DFT results

AlZr3N2 (P6_3/mmc) by DFT-r2SCAN => calculated band gap Eg 0.0 eV
TiTe5 (Cmcm) by rev-vdW-DF2 => calculated band gap Eg 0.0 eV
Ca4NF5 (Immm) by DFT-HSE06 => calculated band gap Eg 3.6 eV
Cs8K8Pb15IrCl48 (P1) by DFT-HSE06 => calculated band gap Eg 2.2 eV
Sr2ZnAsP (Pmmn) by DFT-HSE06 => calculated band gap Eg 0.8 eV
weberite-type Sm3TaO7 (Cmcm) by DFT-HSE06 (remark: 4f levels left out) => calculated band gap Eg 5.2 eV
Na2LaCu2Te4 (C2/m), non-spin-polarized by r²SCAN+rVV10 => calculated band gap Eg 0.0 eV
ICl (P2_1/c) by r²SCAN+rVV10 => calculated band gap Eg 1.9 eV
ScSbTe3 (R3m) by DFT-HSE06 => calculated band gap Eg 0.9 eV
SrLaAlO4 (I4mm) by DFT-HSE06 => calculated band gap Eg 4.6 eV
K4CdAs2 (R-3m) by DFT-HSE06 => calculated band gap Eg 1.2 eV
Ra3Er2O5Br2 (I4/mmm) by DFT-HSE06 (remark: 4f levels left out) => calculated band gap Eg 5.2 eV